DFT (PBEsol) gives Ca2CuPt3 (space group R-3m) a lowest optical phonon at the zone centre (negative if imaginary) of 69.48 cm⁻¹, a resistivity from phonons at 300 K (in the basal plane) of 20.64 μΩ cm, a resistivity from phonons at 300 K (along c) of 19.09 μΩ cm, an electron-phonon coupling constant λ of 0.301 and an electrons' mean free path at 300 K of 7.823 nm.
DFT (PBEsol) predicts that CuOSY (space group P4/nmm) has a lowest optical phonon at the zone centre (negative if imaginary) of 59.39 cm⁻¹, a mean electronic relative permittivity of 7.461, a mean lattice thermal conductivity at 300 K of 3.360 W/(m K), a lattice thermal conductivity across the c axis at 300 K of 4.443 W/(m K), a lattice thermal conductivity along the c axis at 300 K of 1.193 W/(m K) and a mean lattice thermal conductivity at 300 K with a single isotope of each element of 3.372 W/(m K).
DFT (PBEsol) predicts that Ga2ZnZr (space group P4/mmm) has a lowest optical phonon at the zone centre (negative if imaginary) of 122.2 cm⁻¹, a resistivity from phonons at 300 K (in the basal plane) of 7.606 μΩ cm, a resistivity from phonons at 300 K (along c) of 6.935 μΩ cm, an electron-phonon coupling constant λ of 0.221 and an electrons' mean free path at 300 K of 19.17 nm.
PET-OMat-S (machine-learned potential) predicts that HfLaNi (space group P4/nmm) has a lowest optical phonon at the zone centre (negative if imaginary) of 67.28 cm⁻¹.
PET-OMAD-S (machine-learned potential) gives ordered YGa0.5Al0.5 (space group P4/mmm) a lowest optical phonon at the zone centre (negative if imaginary) of 112.5 cm⁻¹.
PET-OMAD-S (machine-learned potential) predicts that Hf2TaZr (space group Fm-3m) has a lowest optical phonon at the zone centre (negative if imaginary) of 45.59 cm⁻¹.
DFT (PBEsol) predicts that Ga2Mg (space group P6/mmm) has a lowest optical phonon at the zone centre (negative if imaginary) of 55.81 cm⁻¹.
DFT-LDA predicts that AgCdCuS4Sn (space group I-4) has a lowest optical phonon at the zone centre (negative if imaginary) of 44.66 cm⁻¹.
PET-OMat-S (machine-learned potential) predicts that CuGa2Ni2RuTa2 (space group C222) has a lowest optical phonon at the zone centre (negative if imaginary) of 35.84 cm⁻¹.
r2SCAN meta-GGA gives AlLiO8Te2 (space group C2/m) a lowest optical phonon at the zone centre (negative if imaginary) of 96.64 cm⁻¹, a mean electronic relative permittivity of 3.376 and a long-wavelength refractive index (mean over directions) of 1.837.
DFT (PBEsol) predicts that rock-salt BaTe (space group Fm-3m) (+3% biaxial strain in the (110) plane) has a lowest optical phonon at the zone centre (negative if imaginary) of 73.98 cm⁻¹, a mean lattice thermal conductivity at 300 K of 5.444 W/(m K) and a mean lattice thermal conductivity at 300 K with a single isotope of each element of 5.566 W/(m K).
HSE06 hybrid DFT predicts that WC-type BRu ((10-10) in-plane biaxial strain of -1%) has a lowest optical phonon at the zone centre (negative if imaginary) of 558.6 cm⁻¹.
DFT (PBEsol) gives AgCu3Nb6 (space group Amm2) ((010) in-plane biaxial strain of -0.75%) a lowest optical phonon at the zone centre (negative if imaginary) of 57.40 cm⁻¹.
DFT (PBEsol) gives CuKNa4O2Se (space group P4/mmm) a lowest optical phonon at the zone centre (negative if imaginary) of 73.87 cm⁻¹, a mean electronic relative permittivity of 3.644, a mean lattice thermal conductivity at 300 K of 1.691 W/(m K), a lattice thermal conductivity across the c axis at 300 K of 1.866 W/(m K), a lattice thermal conductivity along the c axis at 300 K of 1.340 W/(m K) and a mean lattice thermal conductivity at 300 K with a single isotope of each element of 1.698 W/(m K).
r2SCAN meta-GGA gives Ba3Lu2O7 (space group I4/mmm) ((110) in-plane biaxial strain of -1%) a lowest optical phonon at the zone centre (negative if imaginary) of 58.51 cm⁻¹.
DFT (PBEsol) gives CsK2TlCl4 (space group P2/m) (+2.4% biaxial strain in the (001) plane) a lowest optical phonon at the zone centre (negative if imaginary) of 28.73 cm⁻¹, a mean electronic relative permittivity of 2.814 and a long-wavelength refractive index (mean over directions) of 1.677.
r2SCAN meta-GGA gives ordered Cs0.5K1.5AuSb (space group Pm) (using the CsK3Au2As2 cell parameters) a lowest optical phonon at the zone centre (negative if imaginary) of 40.82 cm⁻¹.
rVV10 gives GeNi (space group P4/nmm) (under biaxial strain of -4.5% in the (110) plane, other dimensions fixed) a lowest optical phonon at the zone centre (negative if imaginary) of 110.1 cm⁻¹.
PET-MAD-S 1.6 (machine-learned potential) predicts that CuGaMgSe3 (space group Cm) has a lowest optical phonon at the zone centre (negative if imaginary) of 57.91 cm⁻¹, a mean lattice thermal conductivity at 300 K of 5.366 W/(m K) and a mean lattice thermal conductivity at 300 K with a single isotope of each element of 5.447 W/(m K).
GFN1-xTB (tight binding) gives ordered InP0.6As0.4 (space group I-4m2) a lowest optical phonon at the zone centre (negative if imaginary) of 30.33 cm⁻¹.
r²SCAN+D3(BJ) gives Al2Ge4O11 (space group P-1) (using the Al2Si4O11 cell parameters) a lowest optical phonon at the zone centre (negative if imaginary) of 43.92 cm⁻¹.
r2SCAN meta-GGA gives Al3N4Y (space group I-42m) (using the YGa3N4 cell parameters) a lowest optical phonon at the zone centre (negative if imaginary) of 230.5 cm⁻¹, a mean electronic relative permittivity of 5.175, a long-wavelength refractive index (mean over directions) of 2.275 and a birefringence (extraordinary less ordinary index) of 0.011.
rev-vdW-DF2 predicts that Au2SSnTe2 (space group P3m1) has a lowest optical phonon at the zone centre (negative if imaginary) of -83.06 cm⁻¹.
DFT (PBEsol) predicts that AuI4Rb5 (space group I4/mmm) ((001) in-plane biaxial strain of +1.5%) has a lowest optical phonon at the zone centre (negative if imaginary) of 13.10 cm⁻¹, a mean electronic relative permittivity of 2.973, a long-wavelength refractive index (mean over directions) of 1.724 and a birefringence (extraordinary less ordinary index) of 0.002.
PET-OMat-S (machine-learned potential) gives BiGaGe2Te5 (space group Cm) a lowest optical phonon at the zone centre (negative if imaginary) of -89.05 cm⁻¹.
GAM predicts that La2Zn2AsSbO2 (space group P4mm) (+2.4% biaxial strain in the (001) plane) has a lowest optical phonon at the zone centre (negative if imaginary) of 36.47 cm⁻¹.
HSE12 predicts that As4CaMg5 (space group P-3m1) has a lowest optical phonon at the zone centre (negative if imaginary) of 62.24 cm⁻¹.
DFT (PBEsol) predicts that α-cristobalite O2Si (space group P41212) has a lowest optical phonon at the zone centre (negative if imaginary) of 36.97 cm⁻¹.
r2SCAN meta-GGA gives C49 Si2Ti (+1.5% strain applied along the [001] axis) a lowest optical phonon at the zone centre (negative if imaginary) of 200.1 cm⁻¹.
r2SCAN meta-GGA gives BeZn2Te3 (space group P3m1) (at 1 GPa) a lowest optical phonon at the zone centre (negative if imaginary) of 41.02 cm⁻¹.
DFT (PBEsol) gives Ba2BeN2 (space group I4/mmm) (+1.5% uniaxial strain along [100]) a lowest optical phonon at the zone centre (negative if imaginary) of 58.34 cm⁻¹.
DFT (PBEsol) gives Ge2MoSi2Ti (space group Amm2) (+1% strain applied along the [001] axis) a lowest optical phonon at the zone centre (negative if imaginary) of 135.1 cm⁻¹.